vdW-DF2 run on Hf(NEtMe)4 adsorbed on bare Co(0001), associative (non-dissociative) adsorption at 0.68 nm⁻² finished: shortest bond from adsorbate Hf to surface Co = 3.37 Å